Calculated properties

| Compound | Space group | System | Method | Unit-cell parameter a [Å] | c lattice constant [Å] | avg. dopant–NN distance (9 neighbors) [Å] | ΔV_atom/V_atom [%] |
|---|---|---|---|---|---|---|---|
| FeGa3 | P42/mnm | Sc substituting for Fe, 1 in 8 | DFT-r2SCAN | 6.321 | 6.463 | 2.644 | 3.916 |